DFT results

| Compound | Space group | Case | Theory | Remark | Result |
|---|---|---|---|---|---|
| monoclinic HfZrTi4Mo2C6 | Pm, monoclinic | - | PET-OMat-S (machine-learned potential) | - | isotropic shear modulus μ (Hill approximation) 85.62 GPa; Hill-averaged Young's modulus 223.9 GPa; Poisson's ratio (Hill) 0.307; longitudinal sound velocity v_l (polycrystalline) 6.617 km/s; aggregate shear-wave velocity V_S 3.489 km/s; θ_D from the mean sound velocity 504.1 K |
| cubic NbCo2Pt | Fm-3m, cubic | - | r²SCAN | - | volume per atom 13.9 A^3/atom |
| rhombohedral MnBr3 | R-3, rhombohedral | FM ordering | optPBE-vdW | - | maximum spin magnetic moment on a single atom 3.765 μB |
| monoclinic Ga3PAs2 | C2/c, monoclinic | - | GGA-PBEsol | - | volume per atom 17.9 A^3/atom |
| orthorhombic SnGe4S5 | Immm, orthorhombic | lattice parameters set to SnGe4Se5 values | r²SCAN | - | nearest-neighbor distance averaged over all atoms 2.708 Å; mean S-site bond distance (CN = 6) 2.856 Å |
| dolomite CaMgC2O6 | R-3 | +1.6% uniaxial strain along [11-20] | optB88-vdW | - | calculated minimum direct band gap 5.552 eV |
| orthorhombic Sn2Cd2S3Se | Pmm2, orthorhombic | lattice parameters set to Pb2Cd2S3Se values | HSE | - | nearest-neighbor distance averaged over all atoms 2.667 Å; mean Sn-site bond distance (CN = 4) 2.843 Å |
| Ni3C | R-3c | - | SevenNet-l3i5 (machine-learned potential) | - | volume per atom 9.8 A^3/atom |
| α-Sr2VO4 | I4/mmm, tetragonal | (100) in-plane biaxial strain of -1.5% | PBEsol+DMFT | - | long-time d-shell moment in the paramagnet (maximum over sites) 0.690 μB; largest instantaneous d-shell magnetic moment 1.576 μB; quasiparticle mass enhancement 2.141 |
| C10H16N4O4 | P21/c | - | r2SCAN+D3(BJ) | - | lattice constant a 4.968 Å; b 22.94 Å; c lattice constant 6.948 Å; volumetric mass density 1.374 g/cc; nearest-neighbor distance averaged over all atoms 1.115 Å; angle between the a and c axes of the conventional cell 128.5 degrees |
| trigonal AcAgTeO6 | P312, trigonal | - | SevenNet-l3i5 (machine-learned potential) | - | isotropic shear modulus μ (Hill approximation) 30.02 GPa; Hill-averaged Young's modulus 82.19 GPa; C11 165.8 GPa; C12 112.0 GPa; C13 74.27 GPa; C33 120.2 GPa |
| monoclinic MnFe3B4 | C2/c, monoclinic | - | HSE | doubtful: it includes the strain energy of another functional's geometry | total energy with respect to the Pmm2-ordered phase 13.80 meV atom⁻¹ |
| 2H-VTe2 | P63/mmc | - | HSE | doubtful: it includes the strain energy of another functional's geometry | relative energy (octahedral 1T polymorph taken as zero) 78.52 meV atom⁻¹ |
| orthorhombic RuCo4Al5 | Cmmm, orthorhombic | - | GGA-PBEsol | - | density of states N(E) averaged over approximately E_F ± 0.2 eV 0.300 states/eV per atom |
| Ti2AlN MAX phase | - | -0.8% uniaxial strain parallel to [0001] | GGA-PBEsol | - | volume per atom 12.8 A^3/atom |
| rock salt YSe | Fm-3m, cubic | -1.6% uniaxial strain parallel to [001] | SevenNet-l3i5 (machine-learned potential) | - | strain energy E_s 3.461 meV atom⁻¹; uniaxial stress σ (positive in tension) -2.950 GPa |
| tetragonal TaV2W2Si10 | I4/mmm, tetragonal | - | MACE-MPA-0 (machine-learned potential) | - | bulk modulus 236 GPa |
| orthorhombic WMoS4 | Pmmn, orthorhombic | - | PET-OMAD-S (machine-learned potential) | doubtful: it includes the strain energy of another functional's geometry | energy relative to the P-6m2 ordering with 0% unlike pairs -3.352 meV atom⁻¹ |
| BiOF | R-3m | - | r²SCAN | doubtful | hole conductivity effective mass (directional harmonic mean) 1.623 m_e |
| monoclinic SnGeSSe | Pm, monoclinic | applied [100]–[001] shear of +1.5% | evGW@r2SCAN | - | calculated E_gap 0.64 eV |
| Si5C3 | P-4m2 | - | WC | - | volume per atom 13.2 A^3/atom |
| rhombohedral Sc4RuPd2Zn | R-3m, rhombohedral | - | PET-OMat-S (machine-learned potential) | without LO-TO splitting | top zone-centre optical mode 244 cm^-1 |
| hexagonal MgV2B6 | P6/mmm, hexagonal | - | vdW-DF-cx | - | calculated E_gap 0.00 eV |
| hexagonal WPt3 | P63/mmc, hexagonal | - | PET-OMat-S (machine-learned potential) | - | formation energy from the elements -0.21 eV/atom |